Simulation summary

molybdenum ditelluride (MoTe2) [P-6m2], two-dimensional structure, 2-layer
functional: rVV10
ionization potential (IP): 4.98 eV
experiment: MoTe2 (P63/mmc): ionisation energy 4.9 eV ((0001) face, photoemission)

LaBiO4(001) slab [C2/c], 10.3 Å thick film
functional: SCAN+rVV10
ionization potential (IP): 5.99 eV

AuPS2 [Pm], two-dimensional structure, 1-layer slab
functional: LDA
remark: doubtful
ionization potential (IP): 4.79 eV

CsHgTlCl6(11-20) slab [P312], 3.4 Å thick film
functional: rev-vdW-DF2
ionization potential (IP): 7.38 eV